formula  space group  functional  remark  formation energy per atom [eV per atom]
PtAlNi  P3m1  AM05  doubtful: it includes the strain energy of another functional's geometry  -0.38
V-Pd-In compound VPd<sub>6</sub>In  P4/mmm  TM  doubtful: it includes the strain energy of another functional's geometry  -0.38
MgVSbO6  Cm  RPA@r²SCAN  -  -2.13
Al3B2P3As2  R3m  DFT (r2SCAN)  -  -0.31
ordered AuGaS<sub>1.5</sub>Se<sub>0.5</sub>  R3m  r²SCAN+D3(BJ)  -  -0.21
RuNb3C2N2  P3m1  RPA@r²SCAN  -  -0.39
titanium ruthenium germanide (Ti<sub>2</sub>RuGe<sub>2</sub>)  P4/mbm  DFT (r2SCAN)  -  -0.63
V-Ru-Ni compound V<sub>5</sub>Ru<sub>4</sub>Ni  P4/mmm  DFT (PBEsol)  -  -0.19
V-Rh compound V<sub>2</sub>Rh<sub>3</sub>  I4/mmm  MS0  doubtful: it includes the strain energy of another functional's geometry  -0.39
titanium tantalum tungsten sulfide (TiTa<sub>2</sub>WS<sub>8</sub>)  P2/m  DFT (LDA)  -  -1.26
La2Ga2ZnCd  P-3m1  MACE-MPA-0 (machine-learned potential)  -  -0.52
rubidium indium bismuth bromide (Rb<sub>2</sub>InBiBr<sub>6</sub>)  R3  DFT (r2SCAN)  -  -1.42
C14H12F4At2N2  P21/c  DFT (LDA)  -  -0.34
Sn<sub>6</sub>SiC  P3m1  hybrid DFT (HSE06)  doubtful: it includes the strain energy of another functional's geometry  0.53
ordered Ta<sub>1.5</sub>Nb<sub>0.5</sub>WPt  Pmm2  r²SCAN+rVV10  -  -0.33
ordered Rb<sub>0.5</sub>Na<sub>0.5</sub>PbSb  P3m1  DFT (LDA)  doubtful: it includes the strain energy of another functional's geometry  -0.27
Ca2HfO4  I4/mmm  rSCAN  -  -3.47
Cd<sub>5</sub>ZnSe<sub>5</sub>Te  Pmm2  SevenNet-l3i5 (machine-learned potential)  -  -0.60
TiNbSe<sub>2</sub>Te<sub>2</sub>  C2/m  rev-vdW-DF2  -  -0.72
platinum zinc antimonide (Pt<sub>3</sub>ZnSb<sub>2</sub>)  Cmcm  DFT (PBEsol)  -  -0.41
Cd4SnTe5  R-3m  TPSS  doubtful: it includes the strain energy of another functional's geometry  -0.30
Sc-Hf-Ni compound Sc<sub>4</sub>HfNi<sub>5</sub>  P4/mmm  DFT (r2SCAN)  -  -0.48
TaTi<sub>2</sub>SiC<sub>4</sub>  P3m1  DFT (r2SCAN)  -  -0.25
Re-Ni compound ReNi<sub>7</sub>  Fm-3m  DFT (PBEsol)  -  0.07
NbCu8  I4/mmm  vdW-DF2  doubtful: it includes the strain energy of another functional's geometry  0.19
Mg-Au-Sn compound MgAu<sub>5</sub>Sn  P4/mmm  BLYP  -  -0.29
calcium indium chloride (CaInCl<sub>6</sub>)  Fm-3m  DFT (LDA)  -  -1.49
La4Se3  R-3m  vdW-DF  -  -1.66
WTa<sub>2</sub>S<sub>2</sub>Se<sub>4</sub>  Cm  rev-vdW-DF2  -  -0.87
Sc<sub>3</sub>InSe<sub>3</sub>S<sub>3</sub>  R3  MS0  doubtful: it includes the strain energy of another functional's geometry  -1.58
ordered Bi<sub>2</sub>S<sub>1.5</sub>Te<sub>1.5</sub>  R3m  r²SCAN+D3(BJ)  -  -0.38
Eu<sub>4</sub>Sn<sub>3</sub>S<sub>2</sub>Te<sub>5</sub>  Cm  MACE-MPA-0 (machine-learned potential)  -  -1.16